DFT results

Formula; Space group; Functional; Remark; Result
Ag16CuHg8Sn7Se8S24; Cm; r2SCAN+rVV10; -; "modulus of rigidity 11 GPa; tensile modulus 31 GPa"
CHf2Sn2; P-3m1; r²SCAN; the magnetic order is undecided; magnetic moment per atom 0.07 Bohr magnetons per atom